First-principles data

r2SCAN meta-GGA gives the Pa(100) surface [I4/mmm, tetragonal] (terminated by half a plane of Pa, with Pa beneath) a displacement of surface protactinium atoms away from the middle of the slab of -0.42 Å.